Simulation summary

At the HSE06 level, Nb2MoRu (space group Fm-3m) shows a formation energy of -0.39 eV per atom. At the r2SCAN level, ordered SiTe0.5S1.5 (space group C2) shows a formation energy of -0.56 eV per atom. According to r2SCAN, Sc2HfRh2 (space group P-3m1) has a formation energy of -0.79 eV per atom. According to r2SCAN, CsCaAs (space group P4/nmm) has a formation energy of -1.06 eV per atom. At the TM level, Li2GeF6 (space group P-31m) shows a formation energy of -2.82 eV per atom. According to LDA, TaIrAl (space group P-62m) (remark: doubtful: it includes the strain energy of another functional's geometry) has a formation energy of -0.63 eV per atom. At the r2SCAN level, double perovskite NaBa2O6I shows a formation energy of -2.03 eV per atom. In experiments on BaSiO3 (P212121), the formation enthalpy is -1623.6 kJ/mol (298 K). According to SevenNet-0+D3(BJ) (machine-learned potential), high-temperature BaSiO3 has a formation energy of -3.10 eV per atom. At the LDA level, Rb2MoO2S2 (space group C2/c) (remark: doubtful: it includes the strain energy of another functional's geometry) shows a formation energy of -1.81 eV per atom. According to rVV10, H2InIBr4 (space group P1) has a formation energy of -0.64 eV per atom. At the r2SCAN level, WRuIr2 (space group I4/mmm) shows a formation energy of -0.24 eV per atom. According to PET-MAD-S 1.6 (machine-learned potential), In2GaAl2Sb5 (space group I-4m2) has a formation energy of -0.23 eV per atom. According to r2SCAN, RbAgH2I4 (space group I222) has a formation energy of -0.62 eV per atom. At the r2SCAN level, NbMnPt2 (space group I4/mmm) (remark: not the ground state) shows a formation energy of -0.68 eV per atom. According to WC, Y2C (space group Cmcm) (remark: doubtful: it includes the strain energy of another functional's geometry) has a formation energy of -0.26 eV per atom. At the r2SCAN level, ErScO2 (space group R-3m) shows a formation energy of -3.03 eV per atom. At the PET-MAD-S 1.6 (machine-learned potential) level, AlLa2Y (space group I-4m2) shows a formation energy of -0.17 eV per atom. According to TPSS, CuRh3Al4 (space group Pmmm) has a formation energy of -0.86 eV per atom. At the AM05 level, Ba4BiTe2Br (space group I4/mmm) shows a formation energy of -1.62 eV per atom. According to LDA, Rb2TeCl2Br4 (space group I4/m) has a formation energy of -1.41 eV per atom. At the r²SCAN+rVV10 level, SbNbO4 (space group I41/a) shows a formation energy of -2.19 eV per atom. At the PET-OMAD-S (machine-learned potential) level, AgTaPt2 (space group Pmm2) shows a formation energy of -0.35 eV per atom. At the r2SCAN level, Ti3Ru2CoAl3 (space group P-62m) shows a formation energy of -0.57 eV per atom. According to r2SCAN, CdAg2I4 (space group I-42m) has a formation energy of -0.62 eV per atom. According to r2SCAN, Ba5Au2O8 (space group I4/mmm) has a formation energy of -2.12 eV per atom. Measurements on TiB2 (AlB2 type, P6/mmm) find a formation enthalpy of -323.84 kJ/mol (298 K). According to vdW-DF3-opt2, TiB2 (space group I41/amd) has a formation energy of -1.08 eV per atom. At the r2SCAN level, BaCaPF (space group P4/nmm) shows a formation energy of -2.34 eV per atom. According to PBEsol, Al8As7N (space group F-43m) has a formation energy of -0.42 eV per atom. At the BEEF-vdW level, La4Ti4SiGeO18 (space group Cm) shows a formation energy of -3.18 eV per atom. At the HSE06 level, InAl4Sb5 (space group I-4m2) shows a formation energy of -0.27 eV per atom. At the SCAN level, Sr4CdHgP2As2 (space group Pm) (remark: doubtful: it includes the strain energy of another functional's geometry) shows a formation energy of -0.98 eV per atom. According to SG4, TaMoN2 (space group P321) has a formation energy of -0.81 eV per atom.